Computed values

compound  symmetry  system  theory  DOS within ~0.4 eV of E<sub>F</sub> [states/eV per atom]
PtSe<sub>4</sub>Ta  P-3m1  1:1 superlattice  MS2  0.309
CMgNb<sub>2</sub>  R-3m  -  OFR2  0.576